Ca2AgF6 in P-1 | r²SCAN | average atomic basin volume of silver from Bader analysis: 15.1 Å^3 | average atomic basin volume of calcium from Bader analysis: 11.4 Å^3 | average atomic basin volume of fluorine from Bader analysis: 14.1 Å^3
Sc5Pd6Al in Immm | r²SCAN | average partial charge on scandium by Bader partitioning: 1.61 e | average partial charge on palladium by Bader partitioning: -1.54 e | average partial charge on aluminum by Bader partitioning: 1.19 e